Calculated properties

- CoPt3Si4 in Pm, +1.5% [010]/[001] shear strain: DFT-PBEsol average nearest-neighbor distance 2.347 Å, min. Co–1NN distance 2.295 Å, longest Co–X distance (X = first-shell neighbor) 2.879 Å
- TaTi3S8 in P-3m1, on the lattice of TaTi3Se8: PBE+D3(BJ) average nearest-neighbor distance 2.456 Å, ⟨d⟩ from the S site to its 3 NNs 2.457 Å
- F2O9Pb2Ti4 in C2/m, +2.25% [010]/[100] shear strain: DFT-PBEsol average nearest-neighbor distance 1.981 Å, min. F–1NN distance 2.278 Å, longest F–X distance (X = first-shell neighbor) 2.571 Å
- TaTiWMo in Pmmn, +3% uniaxial strain along [100], other dimensions held: DFT (r2SCAN) average nearest-neighbor distance 2.742 Å, min. Ta–1NN distance 2.766 Å, longest Ta–X distance (X = first-shell neighbor) 2.829 Å
- S3SeSn6Te2 in C2/m, fixed Pb6S3SeTe2 cell: DFT (r2SCAN) average nearest-neighbor distance 2.856 Å, ⟨d⟩ from the Sn site to its 6 NNs 3.104 Å
- Se3TeVW, freestanding sheet, fixed WMoSe3Te cell: DFT-PBE average nearest-neighbor distance 2.553 Å, geometric thickness (center to center of the outermost atoms) 3.496 Å, ⟨d⟩ from the V site to its 6 NNs 2.550 Å
- CNTaV in P3m1, ε_biax = +4.5% in the (10-10) plane, all other strains zero: DFT-PBEsol average nearest-neighbor distance 2.166 Å, min. N–1NN distance 2.165 Å, longest N–X distance (X = first-shell neighbor) 2.273 Å
- ordered Ge0.9Si0.1 in I-4m2, +1.12% [001]/[110] shear strain: DFT (LDA) average nearest-neighbor distance 2.416 Å, min. Si–1NN distance 2.394 Å, longest Si–X distance (X = first-shell neighbor) 2.403 Å
- Cd2MgO6Zn3 in C222, +1.5% [100]/[010] shear strain: DFT-PBE average nearest-neighbor distance 2.040 Å, min. Mg–1NN distance 1.994 Å, longest Mg–X distance (X = first-shell neighbor) 1.996 Å
- ordered AlP0.5As0.5 in R3m, [1-100] axis strained by -1.5%, remaining dimensions unchanged: DFT-PBEsol average nearest-neighbor distance 2.380 Å, min. P–1NN distance 2.364 Å, longest P–X distance (X = first-shell neighbor) 2.385 Å
- PtPd2NiSi4 in Pm, +2.25% shear strain between [001] and [010]: DFT-PBEsol average nearest-neighbor distance 2.372 Å, min. Si–1NN distance 2.342 Å, longest Si–X distance (X = first-shell neighbor) 2.825 Å
- ordered ZnS0.8Se0.2 in R3m, [11-20] axis strained by -2.25%, remaining dimensions unchanged: DFT-PBE average nearest-neighbor distance 2.353 Å, min. Zn–1NN distance 2.335 Å, longest Zn–X distance (X = first-shell neighbor) 2.469 Å